DFT results

diamond cubic Si in Fd-3m, Ga on Si's site next to interstitial C, charge -1, Cs symmetry, local vibrational mode: the 2nd highest of 3
functional: PBEsol at r2SCAN's lattice
harmonic vibrational frequency (64-site supercell, single k-point): 740 cm^-1

α-Al2O3, C_i, net magnetization 1 μB (q = +1), 0 μB (q = 0), metastable geometry for q = +1
functional: HISS
remark: one charge is never the lowest (negative U); such values missed their lab check
full width at half maximum of the emission band at 0 K for electron capture at charge +1: 0.87 eV
full width at half maximum of the emission band at 0 K for hole capture at charge 0: 0.83 eV

rutile O2Sn, V_O-V_Sn complex, charge -2, atom: Sn with 5 O at 1.93 to 2.10 Å, 2.3 Å from the defect
functional: r²SCAN
ground-state Bader charge of Sn: 2.45 e
change in Sn Bader charge relative to the perfect crystal: -0.13 e

reaction Al(Me-amd)* → Al* + Me-amd* on Al/Ni-terminated NiAl(110), Me-amd: N,N'-dimethylacetamidinate
functional: rev-vdW-DF2
remark: this method puts whole depositions too far uphill
reaction energy relative to isolated adsorbed species, without coadsorbate interactions: 1.05 eV